First-principles data

At the MACE-MPA-0 (machine-learned potential) level, the C2SiTa(10-10) surface in P6_3mc, No. 186 (slab thickness = 11.1 Å) shows a surface formation energy of 1.4 J/m^2.

At the HSEsol level, a 2D sheet of HfS4Sn in P2/m, No. 10 (1L) shows a calculated Eg (direct) of 1.840 eV.